DFT results

Mg$_{4}$Ga$_{8}$Sn$_{4}$AsN$_{15}$(51$\bar{1}$) slab in Cm by r2SCAN meta-GGA (remark: may be polar) => surface energy 1.47 J/m²
ThB$_{12}$(111) slab in Fm$\bar{3}$m by r2SCAN+rVV10 => surface energy 2.79 J/m²
In$_{8}$Ir(PF$_{6}$)$_{7}$F$_{6}$(011) slab in P$\bar{1}$ by r2SCAN meta-GGA => surface energy 0.08 J/m²
Pb$_{16}$CrZr$_{15}$O$_{48}$(10$\bar{1}$) slab in P1 by r2SCAN meta-GGA (remark: may be polar) => surface energy 1.02 J/m²
Ba2Ge in Pnma, (100) surface by r2SCAN meta-GGA => surface energy 0.51 J/m²
Mn$_{4}$FeGa(20$\bar{1}$) slab in C2/m by r2SCAN meta-GGA => surface energy 1.82 J/m²
Y3CuGe3 in Imm2, (001) surface by r2SCAN meta-GGA => surface energy 0.93 J/m²
vacancy-ordered double perovskite Rb$_{2}$PdBr$_{6}$(210) slab by r2SCAN+rVV10 => surface energy 0.28 J/m²